Calculated properties

At the DFT-PBEsol level, Ag substituting for Cu in Au3CuNi2Sn2 (Amm2) (1 in 4) shows an average of the 10 shortest interatomic distances from the doping site of 2.787 angstrom and a per-atom volume change ΔV/V_0 of -0.457 %.